[SevenNet-l3i5 (machine-learned potential)] TaNiRhZn in I-4m2 (remark: doubtful: it relaxed to a cell whose proportions differ from the given one's by over 8%): softest optical mode frequency at q = 0 (negative if unstable) = 76.74 cm⁻¹
[PET-OMAD-S (machine-learned potential)] L21 YCu2In: modulus of rigidity (Hill average) = 36.76 GPa, VRH Young's modulus = 97.11 GPa, elastic modulus C11 = 128.1 GPa, elastic modulus C12 = 71.53 GPa, elastic modulus C44 = 43.80 GPa, ν (Hill average) = 0.321
[WC] wurtzite gallium monoarsenide in P63mc (remark: doubtful: it includes the strain energy of another functional's geometry): heat of formation = -0.30 eV/atom; vs measured: GaAs (F-43m): formation enthalpy = -17 kcal/mol, or -0.369 eV/atom (298 K)
[PET-OMat-S (machine-learned potential)] CSi7 in Cm: volume per atom = 17.5 A^3/atom